Simulation summary

Compound, Space group, System, Method, Remark, Result
LaRbS2, "R-3m, #166", (10-10) plane strained biaxially by -1.2%, r²SCAN, -, strain energy 2.164 meV atom⁻¹; mean in-plane normal stress in the tension-positive convention -0.950 GPa
CoGeNiSi, "Pmm2, #25", uniaxially strained by +2.4% along [001], PET-OMat-S (machine-learned potential), doubtful: it relaxed to a cell whose proportions differ from the given one's by over 8%, strain energy 4.907 meV atom⁻¹; applied uniaxial stress (σ > 0 for tension) 5.345 GPa
θ-Al2O3, -, uniaxially strained by +0.5% along [010], rigid-ion Morse (force field), -, strain energy 0.221 meV atom⁻¹; applied uniaxial stress (σ > 0 for tension) 1.526 GPa
Cd4ClIP6, "C2, #5", (010) plane strained biaxially by +1.6%, CHGNet 0.3.0 (machine-learned potential), -, strain energy 1.055 meV atom⁻¹; mean in-plane normal stress in the tension-positive convention 0.433 GPa
rhombohedral GeSe, "R3m, #160", "(0001) biaxial strain, ε_∥ = +2%, ε_⊥ = 0", PET-MAD-S 1.6 (machine-learned potential), doubtful: it relaxed to a cell whose proportions differ from the given one's by over 8%, strain energy 6.180 meV atom⁻¹; mean in-plane normal stress in the tension-positive convention 1.991 GPa
I6Pb2Sn, "P-3m1, #164", "(0001) biaxial strain, ε_∥ = +3%, ε_⊥ = 0", rVV10, -, strain energy 8.972 meV atom⁻¹; mean in-plane normal stress in the tension-positive convention 1.051 GPa
Zn2SeTe, P3m1, +2% biaxial strain in the (0001) plane, GGA-PBEsol, -, strain energy 6.249 meV atom⁻¹; mean in-plane normal stress in the tension-positive convention 2.157 GPa
AuHgP2Pb, "Cm, #8", uniaxially strained by -2.4% along [001], PET-OMat-S (machine-learned potential), -, strain energy 1.329 meV atom⁻¹; applied uniaxial stress (σ > 0 for tension) -0.735 GPa
KFeCl3, Pnma, +1.5% biaxial strain in the (010) plane, MACE-MPA-0 (machine-learned potential), -, strain energy 1.412 meV atom⁻¹; mean in-plane normal stress in the tension-positive convention 0.597 GPa
NaCl-type LaN, -, (001) plane strained biaxially by +3%, MACE-MPA-0 (machine-learned potential), -, strain energy 18.32 meV atom⁻¹; mean in-plane normal stress in the tension-positive convention 4.913 GPa
CsK2ScV2O8, P-3m1, -2% uniaxial strain along [11-20], PET-OMat-S+D3(BJ) (machine-learned potential), -, strain energy 2.228 meV atom⁻¹; applied uniaxial stress (σ > 0 for tension) -2.227 GPa
FeNi, "R-3m, #166", uniaxially strained by -1% along [11-20], MACE-MPA-0 (machine-learned potential), -, strain energy 0.633 meV atom⁻¹; applied uniaxial stress (σ > 0 for tension) -1.810 GPa